rhombohedral gallium aluminum oxide (GaAlO3) (R-3, #148), (11-20) surface, 9.9 Å film; PBE; VBM depth below vacuum 7.05 eV
rhombohedral indium vanadium carbide (InVC2) (R3m, #160), (11-20) surface, 10.2 Å film; PBEsol; VBM depth below vacuum 4.22 eV
cassiterite (SnO2), (1 0 0) surface, 4.8 Å film; HSE06@PBE; VBM depth below vacuum 9.34 eV; vs experiment: SnO2 (P42/mnm): ionisation energy 8.6 eV
WSSe, sheet; HSEsol (remark: doubtful); VBM depth below vacuum 6.23 eV
(0 0 1)-oriented wolframite-type InTaO4 surface, 5.2 Å film; r²SCAN+rVV10; VBM depth below vacuum 7.21 eV
(11-20)-oriented w-BN surface, 6.4 Å film; PBEsol; VBM depth below vacuum 6.52 eV
gallium selenide (GaSe), Te_{Se} in a sheet, 1 in 18; PBEsol (remark: doubtful); VBM depth below vacuum 5.85 eV
(1 0 0)-oriented tetragonal As3 In5 Sb2 surface (I-4m2, #119), 4.4 Å film; r2SCAN; VBM depth below vacuum 4.93 eV
SnGeS2 (Pmc21), sheet, 2 layers; LDA (remark: doubtful); VBM depth below vacuum 5.21 eV
aluminum nitride (AlN), thin (10-10)-oriented layer, about 8 Å thick; HSE06@PBE; VBM depth below vacuum 6.56 eV
TiVO4 (I-4m2), (100) surface, 3.8 Å film; r2SCAN; VBM depth below vacuum 5.03 eV
Cd2ZnSe3 (I-4m2), (100) surface, 6.4 Å film; TPSS; VBM depth below vacuum 5.63 eV